Calculated properties

trigonal AlLaO3 (No. 156) by PW91 → hole conductivity effective mass (directional harmonic mean) 1.153 m_0
monoclinic SnAl2Ga2O8 (No. 12), ε_[001] = +2%, uniaxial by mBJ → hole conductivity effective mass (directional harmonic mean) 3.175 m_0
monoclinic ordered Sn0.75Ge0.25O2 (No. 3), ε_[010] = +2%, uniaxial by PBEsol (remark: doubtful) → hole conductivity effective mass (directional harmonic mean) 2.756 m_0
InF3 (Pm-3m), on the lattice of ScF3 by BLYP (remark: doubtful) → hole conductivity effective mass (directional harmonic mean) 2.977 m_0